Calculated properties

## C$_{18}$H$_{12}$ClN$_{5}$ (P$\bar{1}$, triclinic)
r2SCAN+rVV10 shifted to the HSE06 gap results
threshold energy for direct absorption of 1 per micrometer: 4.05 eV
calculated energy difference ΔE (absorption onset minus band gap): 0.02 eV
threshold energy for direct absorption of 10 per micrometer: 4.10 eV
linear absorption coefficient (direct transitions, 589 nm): 0.00 per μm
limiting efficiency of a 0.5-micrometre-thick solar cell based on the direct absorption spectrum: 0.0 %

## SrDyAgSe$_{3}$ (P2$_{1}$/m, monoclinic)
r2SCAN+rVV10 results
average volume per atom: 26 Å³/atom

## La2AgAu4Si3 (P-4m2)
DFT-r2SCAN results
perceptual lightness L*: 77
colour parameter a*: -1
b*: 3
C*: 3

## BaHfSi2O7 (C2)
DFT-r2SCAN results
m*$_{DOS}$ (electrons): 2.5 m0
N$_{c}$ at 300 K: 1e+20 per cm³
energy difference between the first and second conduction bands: 0.18 eV
valence-band hole effective mass: 3.1 m0
m$_{dh}$*: 6.8 m0
N$_{v}$ at 300 K: 4.4e+20 per cm³

## C$_{10}$H$_{14}$N$_{2}$O$_{6}$S$_{2}$ (P2$_{1}$/c, monoclinic)
r2SCAN+rVV10 shifted to the HSE06 gap results
long-wavelength limit of the optical refractive index n$_{∞}$: 1.79
electronic part of the relative permittivity (ε$_{el}$): 3.20
real refractive index (589 nm): 1.85
Δn (long-wavelength limit): 0.251
birefringence at a wavelength of 589 nm: 0.302
Abbe number (ν$_{d}$): 17

## SmCo9Si4 (I4/mcm)
DFT-r2SCAN results
reflectance (λ = 450 nm): 50 %
reflectance (λ = 550 nm): 53 %
reflectance (λ = 633 nm): 57 %
reflectance (λ = 650 nm): 57 %

## GdSbO$_{2}$Br$_{2}$ (P4mm, tetragonal)
r2SCAN+rVV10 results
effective mass of holes in the a–b plane: 0.88 m0
hole mass parallel to the c-axis: 9.9 m0

## C$_{12}$H$_{11}$CuIN$_{3}$S$_{2}$ (P$\bar{1}$, triclinic)
r2SCAN+rVV10 results
1s-projected electron count per H site in the occupied bands: 0.6
VBM-referenced center of mass of the occupied H 1s partial DOS: -7.24 eV
3p-projected electron count per S site in the occupied bands: 3.7
VBM-referenced center of mass of the occupied S 3p partial DOS: -4.70 eV
5p-projected electron count per I site in the occupied bands: 5.6
VBM-referenced center of mass of the occupied I 5p partial DOS: -2.42 eV

## LiYb2Cl5 (C2/c)
DFT-r2SCAN results
electric field gradient (EFG) V$_{zz}$ at lithium nuclei: -0.051 ×10²¹ V/m²
η$_{Q}$(Li): 0.75
Li quadrupolar coupling constant C$_{Q}$ (absolute value): 0.049 MHz
Li NQR frequency ν$_{NQR}$ (highest line): 0.027 MHz
electric field gradient (EFG) V$_{zz}$ at ytterbium nuclei: -7.99 ×10²¹ V/m²
η$_{Q}$(Yb): 0.93

## Cu$_{2}$SnCl$_{6}$ (R$\bar{3}$, rhombohedral)
r2SCAN+rVV10 results
energy above the convex hull: 0.0 meV/atom
crystal binding energy relative to isolated atoms: 3.14 eV/atom
density ρ: 3.78 g/cc
spin-orbit-corrected formation energy per atom: -0.956 eV/atom

## RbTlMgCl$_{4}$ (P2$_{1}$/m, monoclinic)
r2SCAN+rVV10 results
electric field gradient (EFG) V$_{zz}$ at rubidium nuclei: -2.18 ×10²¹ V/m²
η$_{Q}$(Rb): 0.08
Rb quadrupolar coupling constant C$_{Q}$ (absolute value): 7.02 MHz
Rb NQR frequency ν$_{NQR}$ (highest line): 3.52 MHz
electric field gradient (EFG) V$_{zz}$ at thallium nuclei: -9.13 ×10²¹ V/m²
η$_{Q}$(Tl): 0.59

## Cu$_{2}$AsSe$_{4}$ (P$\bar{4}$2m, tetragonal)
DFT-r2SCAN results
ρ × λ (worst axis): 20.6 ×10⁻¹⁶ Ω m²

## Au$_{2}$TcBr$_{6}$ (C2/c, monoclinic)
r2SCAN+rVV10 results
paramagnetic Curie–Weiss temperature: -1.9 K

## AgIBr$_{4}$ (C2/c, monoclinic)
r2SCAN+rVV10 shifted to the HSE06 gap results
n$_{b}$(589 nm): 1.90
refractive index at 589 nm at 21° to the c axis: 3.19
refractive index at 589 nm in a direction 20° from the a axis: 3.22

## Ba$_{2}$TiAs$_{3}$ (Cmcm, orthorhombic)
r2SCAN+rVV10 results
distance between the nearest titanium and arsenic atoms: 2.42 Å
distance between the nearest barium and arsenic atoms: 3.31 Å

## Sc$_{5}$NiCu$_{4}$ (P4/mmm, tetragonal)
DFT-r2SCAN results
energy width ΔE of the hyperbolic window: 0.00 eV
average imaginary part of the interband relative permittivity (800–2500 nm): 18

## FeTiO$_{3}$ (iron(II) titanate) (Cmcm, orthorhombic)
r2SCAN+U results
average Bader volume per Fe atom: 11.9 Å3
average Bader volume per Ti atom: 7.8 Å3
average Bader volume per O atom: 17.1 Å3

## PtAu$_{2}$Sn$_{4}$ (C2/m, monoclinic)
DFT-r2SCAN results
400–700 nm absorption cross section per volume of a sphere in water in the small-particle limit: 12 μm²/μm³
700–1350 nm absorption cross section per volume of a sphere in water in the small-particle limit: 3.9 μm²/μm³

## Ti$_{4}$CrRu$_{3}$ (P4/mmm, tetragonal)
DFT-r2SCAN results
ρ × λ (worst axis): 32.5 ×10⁻¹⁶ Ω m²

## Sr$_{4}$SiAs$_{4}$ (P4$_{2}$/nmc, tetragonal)
r2SCAN+SOC results
magnitude of the valence-band spin splitting: 0.00 meV
α (VB spin splitting): 0.00 eV Å
magnitude of the conduction-band spin splitting: 0.00 meV
spin-splitting strength α in the conduction band: 0.00 eV Å

## A-site-ordered perovskite CeCu3Cr4O12
r2SCAN+U results
density of states at the Fermi energy: 0.12 per eV per atom

## ZnVO$_{3}$ (P$\bar{1}$, triclinic)
r2SCAN+U results
energy above the convex hull: 104 meV/atom
density ρ: 3.99 g/cc

## CoPTe (Pca2$_{1}$, orthorhombic)
DFT-r2SCAN results
energy offset between the first and second valence bands: 0.19 eV

## C$_{17}$H$_{22}$N$_{2}$O$_{2}$ (P1, triclinic)
DFT-HSE06 results
calculated E$_{gap}$: 4.5 eV